Computed values

Within r2SCAN+D3(BJ), a nanosheet of Hf2ZrS4Se2 [No. 8] (1 monolayer) is found to have a valence band maximum below the vacuum level of 6.27 eV.
An Au substitutional on Pd (AuPd) in Pd2AgSn [No. 123] (substitution level 1/16) was studied in GGA-PBEsol, where its energy of substitution equals 0.68 eV.
V5Mo4Rh [No. 123] was studied in HSE12, where its calculated E_gap equals 0.00 eV.
The (010) surface of TaNbO5 [P21/m] (9.6 Å film) was studied in HSE06@PBE, where its calculated E_gap equals 4.07 eV.
Within HSEsol, the (110) surface of NaCaCoH6 [F-43m] (7.3 Å film) is found to have an electron affinity of 2.17 eV.
CdHg4S2Se3 [No. 119] was studied in GGA-PBEsol, where its wavenumber of the lowest-lying optical phonon at the Brillouin zone centre (negative if imaginary) equals 17.89 1/cm.
Within r2SCAN+rVV10, a HfCu2(11-20) slab [No. 191] (6.3 Å thick film) is found to have a surface energy σ of 2.43 J m-2.
Within optB86b-vdW, As substituting for P in Rh4SiP [R-3m] (1 in 4) is found to have a DOS within ~0.4 eV of EF of 0.573 states/eV per atom.
Within r²SCAN, Ta5Ga2Si [No. 69] is found to have a cell length a of 9.360 Å, a lattice constant b of 9.360 Å and a cell length c of 11.96 Å.
A nanosheet of HfS2Cl2 [No. 12] (1 monolayer) was studied in vdW-DF3-opt2, where its valence band maximum below the vacuum level equals 6.30 eV.
Within HSE, neutral Al on the Ni site (AlNi) in NbMoNi2Al4 [No. 115] (cell size N_atoms = 32) is found to have a DOS within ~0.4 eV of EF of 0.556 states/eV per atom.
Within HSE, a Hf substitutional on Nb (HfNb) in NbRuCu [No. 107] (substitution level 1/9) is found to have an energy of substitution of -0.87 eV.
aluminum vanadate (AlVO4) [No. 30] was studied in HSE, where its calculated maximum gap around the Fermi energy equals 3.430 eV and its calculated ε(lowest unoccupied) − ε(highest occupied) equals 3.430 eV.
Ta2NbN3 [No. 194] was studied in HSE12, where its DOS within ~0.4 eV of EF equals 0.179 states/eV per atom.
Within r²SCAN, Sb substituting for Mg in Mg4P6N12S [I-43m] (1 in 8) is found to have a total magnetic moment per cell of 1 μ_B and a highest spin moment of any atom of 0.282 μ_B.
PuCoC2 [No. 38] was studied in r2SCAN-L, where its net magnetization equals 1.20 μ_B/atom.